formula; space group; case; method; remark; result; measured
RbClF₆; R-3m; -; r2SCAN+D3(BJ)-ATM; -; calculated smallest valence-to-conduction band gap at the same k-point 3.654 eV; -
HfZr₂MoN₄; P-6m2; -; r2SCAN; -; atomic volume 11 Å3/atom; -
ZnAt₂; I-42d; -; PBEsol; -; "⟨ε∞⟩ 5.827; orientationally averaged refractive index in the long-wavelength limit 2.414; Δn (ne − no) 0.062"; -
YAl2GaN4; Pm; -; SevenNet-0 (machine-learned potential); -; "Voigt–Reuss–Hill shear modulus 60.71 GPa; modulus of elasticity (Hill average) 160.4 GPa; Poisson's ratio (Hill) 0.321; vL (polycrystal) 7.255 km s⁻¹; isotropic aggregate VS 3.728 km s⁻¹; Debye temperature derived from elastic moduli 531.9 K"; -
Zr₂CO; R3m; -; PBEsol; -; atomic volume 12 Å3/atom; -
BeZnGe₂N₄; I-4; at 3 GPa; r2SCAN; -; "lowest optical-branch frequency at the BZ center (negative for an imaginary mode) 204.8 1/cm; ⟨ε∞⟩ 5.252; orientationally averaged refractive index in the long-wavelength limit 2.292; Δn (ne − no) 0.029"; -
C11b Cr2Al; I4/mmm; +1% uniaxial strain along [100]; HSE06; -; calculated band gap 0.0 eV; -
Ti₅Cd; P2/m; -; r2SCAN; -; atomic volume 18 Å3/atom; -
Ta₄CuAg₂; Cmmm; -; PET-OMat-S (machine-learned potential); -; incompressibility 172 GPa; -
MgHgTe₂; P-4m2; -0.5% isotropic strain within the (001) plane; PET-OMat-S+D3(BJ) (machine-learned potential); -; "total energy per atom referenced to zero strain 0.160 meV atom⁻¹; half-trace of the in-plane stress tensor (compression negative) -0.150 GPa"; -
PN₂Br₅; P1; -; rVV10; -; calculated smallest valence-to-conduction band gap at the same k-point 1.602 eV; -
Ti₃S; R-3c; -; r2SCAN+rVV10; -; density of states within about 0.2 eV of the Fermi energy 0.931 states/eV per atom; -
tetragonal WO₃; P4/ncc; -1% isotropic strain within the (001) plane; PBEsol; -; "highest zone-center phonon frequency of the computed cell 1059 1/cm; total energy per atom referenced to zero strain 1.183 meV atom⁻¹; half-trace of the in-plane stress tensor (compression negative) -1.435 GPa"; -
cubic perovskite YAlO₃; Pm-3m; -; PBEsol; without LO-TO splitting; maximum zone-center phonon frequency (no LO-TO splitting) 789 1/cm; -
ZrMoSe4; C2/m; -; HISS; -; magnetic moment 0.3 μB per atom; -
hcp Ag; P63/mmc; +2% biaxial strain in the (11-20) plane, other dimensions held; EAM (force field); without LO-TO splitting; maximum zone-center phonon frequency (no LO-TO splitting) 148 1/cm; -
SrPbF₄; R-3m; -; r2SCAN; -; E_f -3.4 eV/atom; -
Ti₂CuAl₃; Cmmm; -; EAM (force field); doubtful: it relaxed to a cell whose proportions differ from the given one's by over 8%; incompressibility 77 GPa; -
Hf2WAu; Cmmm; -; HISS; -; calculated band gap 0.0 eV; -
wurtzite SiGe; -; at 6 GPa; LDA; -; atomic volume 20 Å3/atom; -
Zn₂C; P6₃/mmc; keeping the Al₂C lattice; PBEsol+D3(BJ); -; density of states within about 0.2 eV of the Fermi energy 0.464 states/eV per atom; -
LiSiNO; R3m; -; HSE06; -; calculated smallest valence-to-conduction band gap at the same k-point 6.306 eV; -
MgAl₈; I4/mmm; -; HSE06; without LO-TO splitting; maximum zone-center phonon frequency (no LO-TO splitting) 294 1/cm; -
Al₃GaN₄; Pm-3m; -; PET-OMAD-S (machine-learned potential); -; atomic volume 9 Å3/atom; -
IrSbP; P21/c; -1.5% biaxial strain in the (001) plane; r2SCAN; without LO-TO splitting; maximum zone-center phonon frequency (no LO-TO splitting) 477 1/cm; -
AuIrS₂; R-3m; -; r2SCAN; -; atomic volume 19 Å3/atom; -
KRb3SeSO6; P3m1; -; r2SCAN; doubtful; mh* (harmonic average over directions) 6.011 mₑ; -
delta-Ni₂Al₃; -; -; PBEsol; -; E_f -0.6 eV/atom; formation enthalpy -282.4 kJ/mol (hexagonal, 298 K)
Zn7Al; Fm-3m; -; PBEsol; -; lowest optical-branch frequency at the BZ center (negative for an imaginary mode) 130.3 1/cm; -
InAlBP₃; Pmn2₁; -; PET-OMAD-S (machine-learned potential); -; incompressibility 89 GPa; -
BeAu₂I₃Br; Cm; -; HSE06; -; calculated band gap 2.2 eV; -
Al₂O₃; R3m; (0001) biaxial strain, ε∥ = +3%, ε⊥ = 0; r2SCAN; -; "average nearest-neighbor distance 1.895 angstrom; shortest Al nearest-neighbour distance 1.786 angstrom; largest Al–ligand distance in the first coordination shell 2.030 angstrom"; -